Computed values

* AlMg4Sc5 (space group #123): GGA-PBEsol bulk modulus B0 56 GPa
* AgAs3Ge2 (space group #9): MACE-MPA-0 (machine-learned potential) bulk modulus B0 49 GPa